DFT results

intermetallic AgCu2Sn, film, in (100) orientation,, roughly 9 angstroms thick, using the ordered phase's crystallographic axes, outermost tin atoms replaced by tantalum by PBE => density of states within about 0.2 eV of the Fermi energy 0.658 states/eV per atom
intermetallic NiFe, film, in (101) orientation,, ca. 8 Å thick, outermost iron exchanged for platinum by PBE => density of states within about 0.2 eV of the Fermi energy 0.948 states/eV per atom, spin polarization ratio near the Fermi energy -54.33 %, largest local magnetic moment (spin contribution) 2.846 μB
Co4Cu (space group Immm), (001) surface, 18.2 Å film by PBE => density of states within about 0.2 eV of the Fermi energy 0.992 states/eV per atom, spin polarization ratio near the Fermi energy -69.91 %, largest local magnetic moment (spin contribution) 1.812 μB
NbWSe4 (niobium tungsten selenide) (space group Cm, #8), isolated sheet, 1-layer by optB88-vdW => density of states within about 0.2 eV of the Fermi energy 0.593 states/eV per atom
ZrTiCoSi2 (zirconium titanium cobalt silicide) (space group I-4m2, #119), (100) slab, 3.8 Å thick by r2SCAN => density of states within about 0.2 eV of the Fermi energy 0.865 states/eV per atom
PtSn4 (space group Ccce), (001) surface, 13.1 Å film by LDA => density of states within about 0.2 eV of the Fermi energy 0.487 states/eV per atom
BaAl4 (space group I4/mmm), (100) surface, 9.1 Å film by PBE (remark: doubtful) => density of states within about 0.2 eV of the Fermi energy 0.509 states/eV per atom
Pd2Si (palladium silicide) (space group P-62m, #189) by r2SCAN => density of states within about 0.2 eV of the Fermi energy 0.214 states/eV per atom
hexagonal NbSi2(0001), 8.8 Å thick by r2SCAN => density of states within about 0.2 eV of the Fermi energy 0.722 states/eV per atom
intermetallic NiAl2(001) (space group Immm, #71), 12.0 Å thick by PBE => density of states within about 0.2 eV of the Fermi energy 0.528 states/eV per atom
RhCo (space group P-6m2) by LDA (VWN) => density of states within about 0.2 eV of the Fermi energy 1.423 states/eV per atom, Fermi-surface average of vF 3.097 10⁵ m/s, spin polarization ratio near the Fermi energy 9.82 %, largest local magnetic moment (spin contribution) 1.778 μB
PdNiAl3 (space group P3m1) by LDA => density of states within about 0.2 eV of the Fermi energy 0.245 states/eV per atom, shear modulus (VRH average) 81.02 GPa, isotropic Young's modulus in the Voigt–Reuss–Hill (VRH) scheme 205.8 GPa, c11 244.4 GPa, c12 101.4 GPa, c13 89.94 GPa
PbTiTe3 (lead titanium telluride) (space group R3m, #160) by LDA => density of states within about 0.2 eV of the Fermi energy 0.591 states/eV per atom
Pd(111), 11.4 Å thick by r2SCAN => density of states within about 0.2 eV of the Fermi energy 2.112 states/eV per atom
TiGeSi(110) (space group F222, #22), 6.4 Å thick by PBE => density of states within about 0.2 eV of the Fermi energy 0.485 states/eV per atom
NbW2CN2(100) (space group C2, #5), 6.1 Å thick by PBE => density of states within about 0.2 eV of the Fermi energy 0.477 states/eV per atom
3R-NbS2, isolated sheet, 2L by PBE+D3(BJ) => density of states within about 0.2 eV of the Fermi energy 0.849 states/eV per atom
TiN (titanium nitride), (001) slab, 12.6 Å thick by PBE => density of states within about 0.2 eV of the Fermi energy 0.357 states/eV per atom
rutile CrO2(100) (space group P42/mnm, #136), 11.0 Å thick by PBEsol => density of states within about 0.2 eV of the Fermi energy 0.350 states/eV per atom, spin polarization ratio near the Fermi energy 99.81 %, largest local magnetic moment (spin contribution) 2.192 μB
delta-HfN(001), 4.5 Å thick by rev-vdW-DF2 => density of states within about 0.2 eV of the Fermi energy 0.490 states/eV per atom
NbSiC2 (space group P63mc), (10-10) surface, 11.0 Å film by LDA => density of states within about 0.2 eV of the Fermi energy 0.328 states/eV per atom
BaCu2As2 (barium copper arsenide) (space group I4/mmm, #139), (101) slab, 11.8 Å thick by PBEsol => density of states within about 0.2 eV of the Fermi energy 0.451 states/eV per atom
Cu by r²SCAN+rVV10 => density of states within about 0.2 eV of the Fermi energy 0.284 states/eV per atom, Fermi-surface average of vF 11.48 10⁵ m/s
ThAg2 (space group P6/mmm), (10-11) surface, 10.3 Å film by PBEsol => density of states within about 0.2 eV of the Fermi energy 0.835 states/eV per atom